{"formula": "Hf6TiMoC6N2", "sg": "Imm2", "xc": "GGA-PBEsol", "reflectivity at 589 nm [%]": 34.12, "real part of the complex refractive index at 589 nm": 2.753, "optical extinction coefficient at a wavelength of 589 nm": 1.622, "real part of the complex refractive index at 193 nm": 2.146, "optical extinction coefficient at a wavelength of 193 nm": 2.063}
{"formula": "Sc3PdPt2Sn3", "sg": "P-62m", "xc": "MS2", "reflectivity at 589 nm [%]": 54.00, "real part of the complex refractive index at 589 nm": 4.078, "optical extinction coefficient at a wavelength of 589 nm": 3.110, "real part of the complex refractive index at 193 nm": 1.505, "optical extinction coefficient at a wavelength of 193 nm": 2.321}
{"formula": "LiCu3Cl4", "sg": "I-42m", "xc": "rSCAN", "reflectivity at 589 nm [%]": 11.37, "real part of the complex refractive index at 589 nm": 2.014, "optical extinction coefficient at a wavelength of 589 nm": 0.080, "real part of the complex refractive index at 193 nm": 2.182, "optical extinction coefficient at a wavelength of 193 nm": 0.671}
{"formula": "ilmenite-type MgGeO3", "xc": "LAK", "reflectivity at 589 nm [%]": 8.177, "real part of the complex refractive index at 589 nm": 1.801, "optical extinction coefficient at a wavelength of 589 nm": 0.000, "real part of the complex refractive index at 193 nm": 2.094, "optical extinction coefficient at a wavelength of 193 nm": 0.231, "measured": "MgGeO3 (phase not stated): refractive index 1.741 (at 589 nm, least principal value)"}
{"formula": "ZrVN2", "sg": "P4/mmm", "xc": "SCAN", "reflectivity at 589 nm [%]": 17.37, "real part of the complex refractive index at 589 nm": 2.172, "optical extinction coefficient at a wavelength of 589 nm": 0.673, "real part of the complex refractive index at 193 nm": 2.522, "optical extinction coefficient at a wavelength of 193 nm": 1.480}
{"formula": "Na2ZrTeO6", "sg": "R-3", "case": "V substituting for Zr, 1 in 4", "xc": "GGA-PBEsol", "reflectivity at 589 nm [%]": 17.25, "real part of the complex refractive index at 589 nm": 2.407, "optical extinction coefficient at a wavelength of 589 nm": 0.166, "real part of the complex refractive index at 193 nm": 1.691, "optical extinction coefficient at a wavelength of 193 nm": 0.884}
{"formula": "CoAg3Ti2Al2", "sg": "C222", "xc": "r²SCAN", "reflectivity at 589 nm [%]": 52.91, "real part of the complex refractive index at 589 nm": 3.039, "optical extinction coefficient at a wavelength of 589 nm": 3.083, "real part of the complex refractive index at 193 nm": 1.386, "optical extinction coefficient at a wavelength of 193 nm": 2.221}
{"formula": "V3InO6", "sg": "R3", "xc": "GGA-PBEsol", "reflectivity at 589 nm [%]": 19.30, "real part of the complex refractive index at 589 nm": 2.224, "optical extinction coefficient at a wavelength of 589 nm": 0.793, "real part of the complex refractive index at 193 nm": 2.314, "optical extinction coefficient at a wavelength of 193 nm": 1.540}
{"formula": "rock-salt PbS", "case": "substitutional Tl on the Pb site, on 1 of 16 sublattice sites", "xc": "MS1", "reflectivity at 589 nm [%]": 44.12, "real part of the complex refractive index at 589 nm": 4.777, "optical extinction coefficient at a wavelength of 589 nm": 0.905, "real part of the complex refractive index at 193 nm": 0.868, "optical extinction coefficient at a wavelength of 193 nm": 1.602}
{"formula": "FrCuF3", "sg": "I4/mcm", "xc": "GGA-PBEsol", "reflectivity at 589 nm [%]": 0.887, "real part of the complex refractive index at 589 nm": 1.069, "optical extinction coefficient at a wavelength of 589 nm": 0.183, "real part of the complex refractive index at 193 nm": 1.833, "optical extinction coefficient at a wavelength of 193 nm": 0.231}
{"formula": "C", "sg": "Fd-3m", "case": "substitutional Ni impurity, on 1 of 54 sublattice sites", "xc": "GGA-PBEsol", "remark": "doubtful: the moment doesn't fit the electron count, so bands are partly filled on this k-mesh", "reflectivity at 589 nm [%]": 14.56, "real part of the complex refractive index at 589 nm": 2.234, "optical extinction coefficient at a wavelength of 589 nm": 0.011, "real part of the complex refractive index at 193 nm": 2.903, "optical extinction coefficient at a wavelength of 193 nm": 0.405}
{"formula": "Al3PAs2", "sg": "I-4m2", "case": "neutral native P interstitial, supercell of 30 atoms", "xc": "GGA-PBEsol", "remark": "doubtful", "reflectivity at 589 nm [%]": 34.56, "real part of the complex refractive index at 589 nm": 3.800, "optical extinction coefficient at a wavelength of 589 nm": 0.432, "real part of the complex refractive index at 193 nm": 1.141, "optical extinction coefficient at a wavelength of 193 nm": 2.640}
{"formula": "Y3AlN", "sg": "Pm-3m", "xc": "GGA-PBEsol", "reflectivity at 589 nm [%]": 58.24, "real part of the complex refractive index at 589 nm": 3.538, "optical extinction coefficient at a wavelength of 589 nm": 3.646, "real part of the complex refractive index at 193 nm": 1.265, "optical extinction coefficient at a wavelength of 193 nm": 1.584}
{"formula": "Y6AgAuZn4", "sg": "I4/mmm", "xc": "r²SCAN", "reflectivity at 589 nm [%]": 52.16, "real part of the complex refractive index at 589 nm": 2.708, "optical extinction coefficient at a wavelength of 589 nm": 2.982, "real part of the complex refractive index at 193 nm": 1.562, "optical extinction coefficient at a wavelength of 193 nm": 1.824}
{"formula": "WPt3CuAg", "sg": "I4/mmm", "xc": "r²SCAN", "reflectivity at 589 nm [%]": 58.12, "real part of the complex refractive index at 589 nm": 2.914, "optical extinction coefficient at a wavelength of 589 nm": 3.537, "real part of the complex refractive index at 193 nm": 1.389, "optical extinction coefficient at a wavelength of 193 nm": 1.899}
{"formula": "Ba2LiAg3Ge4", "sg": "P-4m2", "xc": "GGA-PBEsol", "reflectivity at 589 nm [%]": 53.47, "real part of the complex refractive index at 589 nm": 1.567, "optical extinction coefficient at a wavelength of 589 nm": 2.623, "real part of the complex refractive index at 193 nm": 1.062, "optical extinction coefficient at a wavelength of 193 nm": 1.695}
{"formula": "SnSTe", "sg": "Pmc2_1", "xc": "r²SCAN", "reflectivity at 589 nm [%]": 34.93, "real part of the complex refractive index at 589 nm": 3.505, "optical extinction coefficient at a wavelength of 589 nm": 1.119, "real part of the complex refractive index at 193 nm": 1.458, "optical extinction coefficient at a wavelength of 193 nm": 2.467}
{"formula": "SrPd3Ga", "sg": "P4/nmm", "xc": "GGA-PBEsol", "reflectivity at 589 nm [%]": 58.70, "real part of the complex refractive index at 589 nm": 2.039, "real part of the complex refractive index at 193 nm": 1.069, "optical extinction coefficient at a wavelength of 193 nm": 1.099}
{"formula": "SnPbSeTe", "sg": "I-4m2", "xc": "GGA-PBEsol", "reflectivity at 589 nm [%]": 69.72, "real part of the complex refractive index at 589 nm": 4.611, "real part of the complex refractive index at 193 nm": 1.379, "optical extinction coefficient at a wavelength of 193 nm": 1.854}
{"formula": "SrP3", "sg": "C2/m", "xc": "OFR2", "reflectivity at 589 nm [%]": 36.15, "real part of the complex refractive index at 589 nm": 3.861, "optical extinction coefficient at a wavelength of 589 nm": 0.747, "real part of the complex refractive index at 193 nm": 1.751, "optical extinction coefficient at a wavelength of 193 nm": 2.396}
{"formula": "MgPtO3", "sg": "R3c", "case": "substitutional Cu on the Mg site, on 1 of 8 sublattice sites", "xc": "r²SCAN", "reflectivity at 589 nm [%]": 32.87, "real part of the complex refractive index at 589 nm": 3.617, "real part of the complex refractive index at 193 nm": 1.226, "optical extinction coefficient at a wavelength of 193 nm": 1.207}
{"formula": "CdSe", "sg": "P42/mnm", "xc": "B1WC", "remark": "doubtful: the k-mesh, or the interpolation on it, may be too coarse", "reflectivity at 589 nm [%]": 18.95, "real part of the complex refractive index at 589 nm": 2.480, "optical extinction coefficient at a wavelength of 589 nm": 0.357, "measured": "CdSe (P63mc): refractive index 2.5 (300 K)"}
{"formula": "MgSc2Sn2", "sg": "P4/mbm", "xc": "LAK", "reflectivity at 589 nm [%]": 53.51, "real part of the complex refractive index at 589 nm": 2.774, "optical extinction coefficient at a wavelength of 589 nm": 3.102, "real part of the complex refractive index at 193 nm": 1.000, "optical extinction coefficient at a wavelength of 193 nm": 2.421}
{"formula": "B2 RuAl", "xc": "r²SCAN", "remark": "doubtful", "reflectivity at 589 nm [%]": 54.61, "real part of the complex refractive index at 589 nm": 0.966, "optical extinction coefficient at a wavelength of 589 nm": 2.156}